First-principles data

crystal	space group	theory	density of states within about 0.2 eV of the Fermi level [states/eV per atom]
HfS2SnTe2	P3m1	optPBE-vdW	0.273